DFT results

formula; space group; case; functional; remark; result
Sc-doped, O-deficient Pca2_1 ZrO2 with Sc on 6.25% of cation sites and O vacancies on 1.56% (charge-compensating) plus 3.12% (uncompensated) of the O sites; -; cell and ions relaxed to zero stress, single Zr30Sc2O61 SQS cell, single-domain state, 1 along the long axis, 3 along P measured from the fluorite phase; r2SCAN+rVV10; not checked against measurements; "C44 79 GPa; C55 79 GPa; C66 109 GPa"
hydroxylated rutile SnO2(110), with 4.7 terminal OH and 4.7 bridging OH per nm²; -; reaction OH* + CF3COOH → O2CCF3* + H2O (surface group's replacement), 1.29 nm² cell; transition-state theory on RPBE//r2SCAN+rVV10; "not checked against measurements; sensitive to the slab's thickness"; "log10 r (r in s⁻¹ per free site), from the gas phase at 1 Torr and 100 °C -16.4; log10 r (r in s⁻¹ per free site), from the gas phase at 1 Torr and 200 °C -13.0; log10 r (r in s⁻¹ per free site), from the gas phase at 1 Torr and 300 °C -10.8; log10 r (r in s⁻¹ per free site), from the gas phase at 1 Torr and 400 °C -9.3; log k (base 10, s⁻¹) referenced to the adsorbed state, T = 100 °C -5.0"
SiH2Cl2 on an a-InGaZnO4 surface with an OH density of 6.9 nm⁻²; -; coverage 0.86 per nm², reacted: split into SiH2Cl (on O) and Cl (on Ga), 1 Si-Cl bond opened; HSE06-D3//r2SCAN+rVV10; "not checked against measurements; one small patch, and a learned potential made the glass; the surface is metastable, as it has a lower form; other products may be lower"; adsorption energy with surface reaction, referenced to the gas-phase molecule (exothermic negative) -2.22 eV
Cu4 Hf3 Si4; Immm; r2SCAN-optimized geometry with lattice parameters a < b < c; r2SCAN with spin–orbit coupling; -; Fermi velocity averaged over the Fermi surface 4.65 ×10⁵ m/s
splitting of chemisorbed BBB into adsorbed B2 and a boron adatom on Al-terminated RuAl(100); -; -; rev-vdW-DF2; the saddle has no imaginary mode on a rigid slab; "B–B separation in the transition state of the bond undergoing scission 2.77 Å; net Bader charge of the adsorbate at the transition state -3.97 e; zero-point energy correction to the forward activation energy -0.03 eV"
α-cristobalite SiO2(101) with 4.9 single silanols per nm²; -; "band of the bend of OH bonded to Hf and Si (mixed with the bend of OH bonded to Si; motion of the slab's own bonds; the higher in wavenumber of 2 such; 2 modes per cell) at the reacting site before the step Hf-O-H* + HfCl4 → Hf-O-HfCl3* + HCl (earlier: HfCl4 binds at O-H and loses Cl as HCl, then H2O replaces the grafted group's Cl with OH, releasing HCl (three times)), 1.6 nm² cell"; PBEsol; such values missed their lab check in r2SCAN+rVV10; harmonic band position averaged over modes with intensities as weights 974 cm⁻¹
vacancy-compensated Mg-doped HfO2 (monoclinic, P21/c) with 3.12% Mg on cation sites and 1.56% vacancies on O sites; -; in-plane lattice fixed to the polar phase's (001) plane at +3% biaxial strain, most stable orientation of this phase, one Hf31MgO63 special quasirandom structure; LDA; not checked against measurements; energy above the polar Pca2_1 film -117.6 meV per formula unit
hydroxyl-covered (0001) face of alpha-Al2O3 with 15.3 bridged OH groups/nm²; -; "band of the antisymmetric Mo-F stretch of F bonded to Mo (the lower in wavenumber of 2 such; 2 modes per cell) at the reacting site after the step O-MoF5* + H2O → O-MoF4(OH)* + HF (earlier: MoF6 binds at O-H and loses F as HF), simulation cell of 1.4 nm²"; PBEsol; "such values missed their lab check in r2SCAN+rVV10; the product may have lower forms; less sure, as it couples to atoms that were held"; harmonic band position averaged over modes with intensities as weights 559 cm⁻¹
conversion of HF and SiF2(OSiH3)2 to SiF3(OSiH3) and SiH3(OH) in an aqueous medium; -; non-ionized species at 1 mol·L⁻¹ in pure water, solvent not modeled explicitly; PBE0-D3(BJ)/SMD//B3LYP-D4; "checked against only a few measurements; the continuum hydrates HF too weakly"; reaction free energy at 25 °C -11.6 kJ mol⁻¹
surface reaction SiBrI(a) → SiBr(a) + I(a) on the Si termination of HfSi(210) (unit cell axes b < c < a); -; -; optB88-vdW//rev-vdW-DF2; not checked against measurements; energy of reaction with all species adsorbed separately -0.17 eV
Ni adatom on Al/Ni-terminated D513 Ni2Al3(11-20); -; ideal bulk termination; r2SCAN; "this method missed its lab check on pure metals' adatoms; uses lower magnetic states in which it wasn't relaxed; this ideal face wouldn't be stable in equilibrium"; "energy barrier to migration parallel to [001] 2.31 eV; E_f + E_m, diffusion ∥ [001], stoichiometric, 300 °C 2.61 eV; E_TS − E(lowest metastable state) on the migration path along [001] 0.12 eV; migration barrier across [001] 2.45 eV; activation energy for diffusion perpendicular to [001] (formation + migration), stoichiometric crystal at 300 °C 2.75 eV"
sinoite (Si2N2O); -; Al(Si) defect, total magnetic moment 2 μB for q = +1 and 1 μB for q = 0; DD-r2SCAN; -; "mass-weighted displacement ΔQ between charge states +1 and 0 1.27 amu^½ Å; largest atomic displacement between the +1 and 0 charge states 0.11 Å"
the gas-phase dissociative ionization e⁻ + MgO → Mg⁺ + O + 2 e⁻; -; -; CCSD(T)//ωB97X-D3(BJ); not checked against measurements; 0 K thermochemical limit for the reaction 9.82 eV
wurtzite ZnO containing 16.7 at.% magnesium relative to total cations; -; (0001) thin film under +3% biaxial strain, one quasirandom Zn40Mg8O48 supercell; PBEsol; not checked against measurements; "unit-cell dimension a 3.333 Å; c 5.020 Å"
amorphous InGaO_x (In/Ga = 1/2); -; "Ga atom (bonded to 4 O; 2.71 Å from the defect) at interstitial H (charge +1; as a hydroxyl; nearest metals Ga at 2.4 Å, Ga at 2.4 Å, Ga at 2.7 Å, Ga at 2.8 Å and Ga at 3.0 Å)"; LAK on r2SCAN geometries; "such values missed their lab check; a learned potential made the glass; includes a lasting rearrangement of the glass"; C_Q (e²qQ/h) of ⁷¹Ga -12.2 MHz
tetragonal (P42/nmc) ZrO2 with Sc on 6.25% of the cation sites and Mo on 3.12% of the cation sites; -; stress-free, one quasi-random Zr29Sc2MoO64 cell; r2SCAN+rVV10; -; "density ρ 5.972 g/cc; effective infrared-active mode frequency 225 cm⁻¹"
Al1 Ir1; Pm-3m; Cl hopping between interstitial positions, HCl/H2 atmosphere at 1 bar per gas, treated as a dilute solid solution with no compound precipitation; PBEsol + harmonic transition-state theory on rescaled r2SCAN geometries and vibrations; "not checked against measurements; the real crystal is probably full of vacancies, unlike this ideal one; the small cell strains the interstitial, raising its energy; the small cell strains the saddle, raising its energy"; "log10 permeability in atoms/(m·s) at 100 °C -109.0; log10 permeability in atoms/(m·s) at 400 °C -52.7; log10 permeability in atoms/(m·s) at 800 °C -26.6"
4H-SiC(000-1), with one H on each top C atom; -; -; PBEsol ΔSCF on r2SCAN+rVV10 geometries; -; "binding energy E_b of the 2p3/2 level of interior silicon approximately 4 Å deep (with respect to the vacuum level, aligned to one measured peak) 103.44 eV; binding energy E_b of the 1s level of interior carbon approximately 4 Å deep (with respect to the vacuum level, aligned to one measured peak) 286.14 eV"
otherwise H-covered Si(001)-2×1; -; "reaction Ge2H5* → GeH* + GeH4(g) (elimination from an adsorbed fragment; the group's GeH3 leaves with one of its own H atoms) at the two atoms of one dimer (Si-Ge2H5 and Si-H), 2.36 nm² cell"; ωB97M-V//r2SCAN+rVV10; "not checked against measurements; the saddle covers only part of the step"; "activation energy from the start of the reaction path 1.60 eV; reverse barrier relative to an intermediate state 0.20 eV; overall energy barrier including desorption (largest rise from any state to a later one) 1.74 eV"
silicon oxycarbide (amorphous, 9 at% C, 0 at% H, model formula Si42C10O64); -; reaction Si-C + NH3 → Si-NH2 + H-C of one molecule with one Si-C bond, for one 1.94 Å bond picked to give a low-energy transition state, where C bonded to 4 Si (at 106°, 110° and 114° to the bond) is displaced from Si bonded to 3 O and 1 C; transition-state theory on r2SCAN+rVV10; "not checked against measurements; the glass is a bond-switching model; may be several orders of magnitude too high; no tunnelling or back reaction"; "common logarithm of the rate constant in s⁻¹ at T = 25 °C, given a molecule neighboring the bond -2.6; log10 of the reaction rate per bond in s⁻¹ at 25 °C, in equilibrium with the gas at 1 bar -2.6"
Mg1 O1; Fm-3m; V(Mg) defect, charge -1, spin 1/2, about C4v symmetry, nucleus: O with 5 Mg at 1.99 to 2.06 Å, 3.06 Å from the atom with the most spin, mean of 4 alike; HSE06; HSE06, which gave the structure, may spread the hole too far; spin-up minus spin-down p occupation in the atom's PAW sphere 0.026 electrons
HF adsorbed on bare Al(111); -; coverage 0.91 per nm², intact; r2SCAN+rVV10; this method missed its lab check; adsorbate binding energy E_b (more negative = stronger binding) -0.17 eV
reaction Rh(acac)(CO)2* → Rh(CO)2* + acac* on Si-terminated MnP-type RhSi(011) (axes b < a < c); -; acac: acetylacetonate; harmonic transition-state theory on rev-vdW-DF2; this method missed its lab check on barriers; "200 °C forward rate constant, log10(k/s⁻¹) 11.7; 300 °C forward rate constant, log10(k/s⁻¹) 11.9; 400 °C forward rate constant, log10(k/s⁻¹) 12.0; log10 of the reverse rate coefficient in s⁻¹ per surface site at 300 °C, for unit coverages of the reacting species 4.9; reactive sticking coefficient at 300 °C (log10) 0.0"
gaseous Al(NEtMe)3; -; name: tris(ethylmethylamido)aluminium; ωB97M-V//ωB97X-D3(BJ); -; "N 2p character of the orbital vacated on vertical ionization 76 %; H 1s character of the orbital vacated on vertical ionization 14 %; C 2p character of the orbital vacated on vertical ionization 6 %; root-mean-square (RMS) radius of the orbital from which the electron is removed in vertical ionization 2.0 Å"
Al2 Y1; Fd-3m; Al_Y–V_Y defect complex; PBEsol; not checked against measurements; E_bind (Y vacancy and Al on Y's site, energy released on pairing) -0.10 eV
an extra Al atom in amorphous Ga2O3; -; charge +3, Fermi level at mid-gap, mean over cells' lowest sites; PBEsol on r2SCAN geometries; "not checked against measurements; a learned potential made the glass"; "solution energy relative to bulk Al -6.01 eV; solution energy relative to a free aluminum atom -9.81 eV"
polar orthorhombic (Pca21) HfO2 with La on 3.12% of the cation sites and Nb on 3.12% of the cation sites; -; stress-free, one quasi-random Hf30LaNbO64 cell; HSE06 on r2SCAN+rVV10 geometries; not checked against measurements; theoretical E_g (counting any defect levels) 4.6 eV
monoclinic HfO2(001) slab supported on non-crystalline SiO2; -; "Si atom (bonded to 3 O at 1.58 to 1.65 Å and 1 Si at 2.30 Å; 1.6 Å from the defect's centre; 2.1 Å into the amorphous SiO2 from the interface) at an O vacancy (charge 0; 3.5 Å into the amorphous SiO2 from the interface) in a stack"; HSE06 ΔSCF; "atoms' shifts narrowly missed their lab check; one small model of the interface; the frozen core made Si's shifts 12% too large in test molecules"; Si 2p core-level shift with respect to the mean binding energy in the interior of a-SiO2 without the defect -1.51 eV
diamond-cubic Ge; Fd-3m; Pt on Ge's site; DD-RSH-CAM; "an unsure finite-size correction; this method missed its lab check on levels"; ZPL for capture of a valence-band hole (initial charge state -1) 0.48 eV
CHCHCHC* dissociation into CHCHC* and CH* on Ir(111); -; -; rev-vdW-DF2; not checked against measurements; energy of reaction with all species adsorbed separately -0.22 eV
an extra Al atom in amorphous Zr2Al2O7; -; charge +3, mean over cells; PBEsol on r2SCAN geometries; "not checked against measurements; a learned potential made the glass"; migration barrier over 10 Å from the lowest-energy site 3.49 eV
gas-phase dissociation SiMe2(OSiH3) → SiMe(OSiH3) + CH3; -; -; CCSD(T)//ωB97X-D3(BJ); not checked against measurements; BDE(0 K) 2.27 eV